Computed values

β-Si3N4, P_N, N site in a shell of 3 Si, mean radius 1.74 Å, charge states -1 and -2 with net moments of 1 μB and 0 μB respectively, the -2 state being metastable
functional: HSE06
remark: one charge is never the lowest (negative U); such barriers missed their lab check, and real ones can be far lower
classical e⁻ capture barrier (CCD curve crossing, q_initial = -1): 0.17 eV
Marcus-theory energy barrier to electron capture, initial charge -1: 0.15 eV
Marcus barrier for hole capture in charge state -2: 1.80 eV

ZnGaInO4 (space group P2/m, monoclinic), V_O–Al_Zn center, ordered-cation cell, O site, neighbours 2 Ga + 2 Zn, d_avg = 2.03 Å, M = 1 μB (q = +2), M = 0 μB (q = +1), metastable at q = +2
functional: DD-r²SCAN
remark: one charge is never the lowest (negative U); the pair isn't bound at some charges; such barriers missed their lab check, and real ones can be far lower
classical e⁻ capture barrier (CCD curve crossing, q_initial = +2): 0.12 eV
Marcus-theory energy barrier to electron capture, initial charge +2: 0.05 eV
classical thermal barrier for hole capture from the 1D configuration-coordinate model, starting charge state +1: 0.17 eV
Marcus barrier for hole capture in charge state +1: 0.17 eV

beta-SiC, Ni_Si, overall spin moment 2 μB when the defect charge is 0, 3 μB when it is -1
functional: DD-r²SCAN
remark: such barriers missed their lab check, and real ones can be far lower
classical e⁻ capture barrier (CCD curve crossing, q_initial = 0): 1.34 eV
Marcus-theory energy barrier to electron capture, initial charge 0: 1.52 eV
Marcus barrier for hole capture in charge state -1: 0.58 eV

wurtzite GaN (space group P63mc), interstitial Ir, net spin 0 μB at charge +1 and 1 μB at charge 0
functional: HSE06
remark: a lower electronic state was found; such barriers missed their lab check, and real ones can be far lower
classical e⁻ capture barrier (CCD curve crossing, q_initial = +1): 0.01 eV
Marcus-theory energy barrier to electron capture, initial charge +1: 0.00 eV
Marcus barrier for hole capture in charge state 0: 0.31 eV